DFT results

According to r2SCAN+rVV10 with HSE06 band edges, Pm-3m VRh3(110) on P-43m Cu3NbS4(110) (remark: this method failed a lab check: a barrier's change between two metals on one substrate) has an E_c − E_F at the interface of 1.27 eV and an E_F − E_v at the interface of 1.31 eV.